DFT results

Cr1 Fe1 Sb4 (P2/m) by r²SCAN+rVV10 → density of states within about 0.2 eV of the Fermi level 0.416 states/eV per atom, spin polarisation near the Fermi level -50.73 %, largest spin moment on one atom 3.354 μB
Al1 Ta3, (010)-oriented film, approximately 10 Å thick, indexed in the unit cell of the ordered structure by DFT (LDA) → density of states within about 0.2 eV of the Fermi level 0.870 states/eV per atom
(100)-oriented Rh3 W1 surface (Pmmn), thickness t = 6.5 Å by HLE17 → density of states within about 0.2 eV of the Fermi level 1.373 states/eV per atom
(11-20)-oriented Au1 La2 Si2 Zn1 surface (P-6m2), thickness t = 4.3 Å by DFT-PBEsol → density of states within about 0.2 eV of the Fermi level 0.873 states/eV per atom
(110)-oriented Si4 Y3 Zn2 surface (C2/m), thickness t = 11.3 Å by DFT-r2SCAN → density of states within about 0.2 eV of the Fermi level 0.394 states/eV per atom
(110)-oriented Ag1 Cu9 surface (Pmmm), thickness t = 4.2 Å by DFT-r2SCAN → density of states within about 0.2 eV of the Fermi level 0.300 states/eV per atom
(010)-oriented Ag1 Al1 Sr2 surface (P21/m), thickness t = 4.7 Å by r²SCAN+SOC → density of states within about 0.2 eV of the Fermi level 0.779 states/eV per atom
(11-20)-oriented N2 Zr3 surface (R3m), thickness t = 6.4 Å by r²SCAN+SOC → density of states within about 0.2 eV of the Fermi level 0.759 states/eV per atom